Calculated properties

the reaction NH2* + O* → NH* + OH* on Rh(100) | rev-vdW-DF2 (remark: this method missed its lab check; the barrier may be too low, as DFT didn't follow the whole path) | reaction barrier referenced to the separately adsorbed reactants: 0.53 eV